DFT results

HSE predicts that WMoIrAg in Pmma has a density of states within about 0.2 eV of the Fermi energy of 0.459 states/eV per atom.

DFT-LDA gives a (1 1 0) slab of Y3ScAg2 in P4/mmm (10.0 Å film) a density of states within about 0.2 eV of the Fermi energy of 1.189 states/eV per atom.

PBEsol+SOC gives Fe3Ir in Pmmn a density of states within about 0.2 eV of the Fermi energy of 1.273 states/eV per atom and a maximum spin magnetic moment on a single atom of 0.002 μ_B.

HSE03 predicts that a (1 0 0) slab of AgInBi in Immm (4.2 Å film) has a density of states within about 0.2 eV of the Fermi energy of 0.451 states/eV per atom.

r2SCAN+SOC predicts that SrRuIrSi2 in I-4m2 has a density of states within about 0.2 eV of the Fermi energy of 0.427 states/eV per atom.

HSE06+D3(BJ) predicts that a two-dimensional structure of In2Sb2S3Te3 in Pm (2 layers) has a density of states within about 0.2 eV of the Fermi energy of 0.107 states/eV per atom.

HISS predicts that a (1 0 0) slab of MnFeSn4 in I422 (12.9 Å film) has a density of states within about 0.2 eV of the Fermi energy of 0.344 states/eV per atom, a DOS spin polarization near E_F of -21.57 % and a maximum spin magnetic moment on a single atom of 4.196 μ_B.

GGA-PBEsol gives a (1 0 0) slab of YCo2Si2 in I4/mmm (3.8 Å film) a density of states within about 0.2 eV of the Fermi energy of 0.945 states/eV per atom.

v2-sregTM gives a (1 1 0) slab of Zn3In in Cmcm (9.7 Å film) (remark: doubtful) a density of states within about 0.2 eV of the Fermi energy of 0.358 states/eV per atom.

MS0 gives HfTiAuCu in P4mm a density of states within about 0.2 eV of the Fermi energy of 0.531 states/eV per atom and a ⟨v_F⟩ of 4.122 10⁵ m/s.

HSE gives a (1 0 0) slab of TaRhSi in Pnma (9.5 Å film) a density of states within about 0.2 eV of the Fermi energy of 0.210 states/eV per atom.

GGA-PBEsol predicts that a (0 0 1) slab of BaIr4Si4 in I4/m (8.2 Å film) has a density of states within about 0.2 eV of the Fermi energy of 0.511 states/eV per atom.